Computed values

* MnSb2S4 (space group P-1), N substituting for S (site 2 of 4), 1 in 16: HSE06 (remark: not the ground state; doubtful: the cells may differ in a second way, such as a distortion that only some of them made, so their differences needn't come from the stated change) calculated largest energy gap near the Fermi level 0.692 eV, calculated occupied-unoccupied gap 0.208 eV; vs expt.: undoped MnSb2S4 (phase not stated): band gap = 1.0 eV (600 to 750 K, thermal gap, electrical conductivity)
* CdNaRbO2, (001) film, roughly 7 angstroms thick, using the ordered phase's crystallographic axes, outermost rubidium atoms replaced by cesium: HSE06 calculated minimum direct band gap 2.617 eV
* monoclinic Ge3Si2C (space group No. 8): N12 DOS near E_F (about ±0.4 eV) 0.085 states/eV per atom
* Hf2TaS3Se3 (space group P3m1), neutral S-on-Hf antisite (site 1 of 2), 36-atom cell, from the pure elements: r2SCAN+D3(BJ) defect formation energy 6.23 eV
* cubic InNb3 (space group No. 223), hafnium dopant on an indium site (Hf_In), 1 of 8 replaced: r2SCAN+SOC (remark: doubtful: it includes the strain energy of another functional's geometry) substitution energy -0.14 eV
* rhombohedral GaCu2PtSc4(10-10) surface (space group No. 166), 5.3 Å thick film: HSE06 electron work function 3.42 eV
* orthorhombic ZnMgS2(010) surface (space group No. 62), 7.3 Å thick film: HSE06 (remark: doubtful: the cells may differ in a second way, such as a distortion that only some of them made, so their differences needn't come from the stated change) calculated bandgap energy 3.92 eV
* tetragonal PtTiSr2O6(100) surface (space group No. 87), 5.5 Å thick film: HSE06 specific surface energy 1.18 J/m^2
* monoclinic Ag4Ca4Te4I3Cl (space group No. 8): r2SCAN+D3(BJ) effective mass of electrons 0.32 m₀
* orthorhombic In7P3As3Sb (space group No. 44): SCAN+rVV10 calculated occupied-unoccupied gap 0.000 eV
* trigonal Sn2NbS6 (space group No. 162): rVV10 cell volume per atom 23.2 Å3/atom
* SnHgS2 (space group P-3m1): GGA-PBEsol cell volume per atom 25.1 Å3/atom